First-principles data

[unimolecular rate theory on ωB97M-V//PBE0-D3(BJ)] gaseous HfBr3, 10 Pa in 100 Pa of N2 (remark: this method missed its lab check on main-group rates; spin-contaminated): upper bound on the total one-step unimolecular decomposition rate constant, as log10(k/s⁻¹), at 100 °C = -42.8, upper bound on the total one-step unimolecular decomposition rate constant, as log10(k/s⁻¹), at 200 °C = -31.0, upper bound on the total one-step unimolecular decomposition rate constant, as log10(k/s⁻¹), at 300 °C = -23.4, upper bound on the total one-step unimolecular decomposition rate constant, as log10(k/s⁻¹), at 400 °C = -18.2
[HSE06-D3(BJ)//r2SCAN+rVV10] amorphous Al2O3 with 7.2×10¹⁴ OH/cm², reaction O-H* + MoOCl4 → O-MoOCl3* + HCl at a full inhibitor layer of bis(dimethylamino)dimethylsilane (bound by SiMe2(NMe2)2 + H* → SiC4H12N* + C2H7N; 1.8 per nm²), lateral cell area: 1.11 nm² (remark: not checked against measurements; from a constrained structure, not a true saddle; one patch of a glass that a learned potential made; the products lie above the transition state; the slab has a lower form): transition-state energy referenced to the reactants at infinite separation = -0.96 eV, shift of the transition-state energy by the inhibitor, inhibited less uninhibited surface, each at its best site = 0.42 eV
[transition-state theory on optB88-vdW//r2SCAN+rVV10] pristine Mo(110), reaction Hf(NMe2)4 → Hf(NMe2)3* + NMe2* (Hf(NMe2)4 = tetrakis(dimethylamido)hafnium) at a full inhibitor layer of acetylacetone (enol) (bound by Hacac → C5H7O2* + ½ H2; 3.3 per nm²), in-plane cell area 1.54 nm², pressure of the gas 10 Pa (remark: not checked against measurements; from a constrained structure, not a true saddle; the final products' energy is unknown; the inhibitors move aside, over an unknown barrier; with estimated vibrations): log10 of the net turnover frequency in s⁻¹ at 150 °C, neglecting competing reactions = -55.5, log10 of the net turnover frequency in s⁻¹ at 250 °C, neglecting competing reactions = -46.1, log10 of the net turnover frequency in s⁻¹ at 350 °C, neglecting competing reactions = -39.7
[r²SCAN] ZnInGaO4 (indium gallium zinc oxide) (R3m, rhombohedral), scandium-on-gallium substitution (remark: this charge state isn't settled): nearest-neighbor Sc-O distance (charge state +1) = 1.99 Å, off-center displacement of Sc (charge state +1) = 0.03 Å